Simulation summary

1. NiPdCu4 [P4/mmm]: r2SCAN reflectivity for light of wavelength 450 nm 59 %, reflectivity for light of wavelength 550 nm 64 %, reflectivity for light of wavelength 633 nm 66 %, reflectivity for light of wavelength 650 nm 67 %
2. CoRhAs<sub>6</sub> [C2/m]: r2SCAN distance between the nearest cobalt and arsenic atoms 2.34 Å, distance between the nearest rhodium and arsenic atoms 2.42 Å
3. GdPSe<sub>3</sub>S [P-1]: r2SCAN+rVV10 Gd-site V<sub>zz</sub> -8.14 ×10²¹ V/m², asymmetry parameter of the electric field gradient at Gd 0.46, Gd quadrupolar coupling magnitude 250 MHz, Gd NQR frequency ν<sub>NQR</sub> (highest line) 129 MHz, P-site V<sub>zz</sub> -1.75 ×10²¹ V/m², asymmetry parameter of the electric field gradient at P 0.37
4. CoPd2Ag [P4/mmm]: r2SCAN Co 3d partial density of states at the Fermi level per eV per Co atom 1.31, Pd 4d partial density of states at the Fermi level per eV per Pd atom 0.52, Ag 4d partial density of states at the Fermi level per eV per Ag atom 0.062
5. BaMgAu<sub>2</sub>Sn [I-4m2]: r2SCAN bulk modulus 61 GPa
6. Na2HfBr6 [P-31m]: r2SCAN+rVV10 shifted to the HSE06 gap n(0) 1.86, electronic dielectric constant 3.46, n at 589 nm 1.91, long-wavelength refractive-index anisotropy 0.001, 589 nm birefringence 0.004, V<sub>d</sub> 22
7. NbTeSe<sub>2</sub> [P2/m]: r2SCAN+rVV10 reflectivity for light of wavelength 450 nm 32 %, reflectivity for light of wavelength 550 nm 44 %, reflectivity for light of wavelength 633 nm 53 %, reflectivity for light of wavelength 650 nm 55 %
8. Y<sub>2</sub>Pd<sub>9</sub>Sb [P4/mmm]: r2SCAN interband contribution to ε<sub>2</sub> at 3 eV 19, interband contribution to ε<sub>2</sub> at 5 eV 9.0
9. TlGdS<sub>2</sub> [P6<sub>3</sub>/mmc]: HSE06 calculated E<sub>gap</sub> 2.13 eV
10. vanadium dioxide(R): r2SCAN+U shifted to the HSE06 gap n(0) 2.71, electronic dielectric constant 7.32, n at 589 nm 3.12, long-wavelength refractive-index anisotropy 0.150, 589 nm birefringence 0.322, E<sub>onset</sub> (direct absorption, α = 1/μm) 2.17 eV; vs lab value: electronic permittivity = 9 (rutile, along c, 353 K, metallic phase, free-carrier contribution excluded, infrared lattice modes); VO2 (P42/mnm): refractive index = 2.96 (film, at 633 nm, 341 K, metallic state, at transition)
11. Zr3Te [P4/mmm]: r2SCAN L* (CIELAB colour) 77, CIELAB red-green coordinate a* -2, yellowness (b*) 7, chroma C* 7
12. CrRe<sub>2</sub>O<sub>8</sub> [C2/m]: r2SCAN+U+rVV10 V/N 13.4 Å^3/atom
13. KCrSe<sub>2</sub> [R-3m]: r2SCAN electron DOS mass m<sub>de</sub> 1.1 m₀, N<sub>C</sub> (300 K) 2.8e+19 cm⁻³, gap to the next-higher conduction band in the same spin channel 0.76 eV, energy offset to the CBM of the other spin channel 0.74 eV, hole effective mass 1.8 m₀, hole DOS effective mass 2.1 m₀
14. Pb<sub>6</sub>LaO<sub>7</sub>Br [Cmcm]: r2SCAN+rVV10 per-atom electron population of the occupied Pb(6s) states 1.7, lead 6s band centre (filled states only, valence band top at zero) -6.00 eV, per-atom electron population of the occupied Pb(6p) states 1.2, lead 6p band centre (filled states only, valence band top at zero) -2.69 eV, per-atom electron population of the occupied La(5d) states 1.0, lanthanum 5d band centre (filled states only, valence band top at zero) -2.92 eV
15. Ti3Fe2Ru [P4/mmm]: r2SCAN V/N 13.5 Å^3/atom
16. K<sub>2</sub>Tb<sub>2</sub>ZrS<sub>6</sub> [C2/m]: r2SCAN+rVV10 electron DOS mass m<sub>de</sub> 1.1 m₀, N<sub>C</sub> (300 K) 3e+19 cm⁻³, energy of the next conduction band above the lowest one 0.33 eV, hole effective mass 0.84 m₀, hole DOS effective mass 1.7 m₀, 300 K effective density of valence-band states N<sub>V</sub> 5.7e+19 cm⁻³
17. Ag<sub>3</sub>CoF<sub>6</sub> [P2<sub>1</sub>/c]: r2SCAN+U per-atom electron population of the occupied Ag(4d) states 9.9, silver 4d band centre (filled states only, valence band top at zero) -0.89 eV, per-atom electron population of the occupied Co(3d) states 6.7, cobalt 3d band centre (filled states only, valence band top at zero) -5.56 eV, per-atom electron population of the occupied F(2p) states 5.7, fluorine 2p band centre (filled states only, valence band top at zero) -4.02 eV
18. Mn<sub>2</sub>PdCuSb<sub>2</sub> [R3m]: r2SCAN Cu quadrupolar coupling magnitude 3.57 MHz, Cu NQR frequency ν<sub>NQR</sub> (highest line) 1.79 MHz
19. RbKGeSeS<sub>2</sub> [C2/m]: r2SCAN+rVV10 shifted to the HSE06 gap n (E ∥ b, λ = 589 nm) 1.97, RI (589 nm, ⊥ bc plane) 2.09, refractive index along the c axis at 589 nm 2.17
20. IrPtSb<sub>4</sub> [P2<sub>1</sub>/c]: r2SCAN V/N 22.6 Å^3/atom
21. MgTi<sub>2</sub>Pt<sub>2</sub>CuZn<sub>2</sub> [P-4m2]: r2SCAN distance between the nearest titanium and copper atoms 2.62 Å, distance between the nearest titanium and platinum atoms 2.62 Å, distance between the nearest platinum and zinc atoms 2.65 Å, distance between the nearest magnesium and zinc atoms 2.70 Å
22. Sr<sub>2</sub>BiTaO<sub>6</sub> [P4mm]: r2SCAN V/N 16.1 Å^3/atom
23. CaFeTaO5 [C2/c]: r2SCAN+U shifted to the HSE06 gap E<sub>onset</sub> (direct absorption, α = 1/μm) 4.40 eV, calculated offset of the absorption onset above the band gap 0.11 eV, E<sub>onset</sub> (direct absorption, α = 10/μm) 4.68 eV, absorption coefficient at 589 nm from direct transitions 0.00 per μm, theoretical maximum power conversion efficiency of a 0.5 μm thick solar cell from direct absorption 0.0 %
24. Cr<sub>3</sub>Ru [P4/mmm]: r2SCAN V/N 13.0 Å^3/atom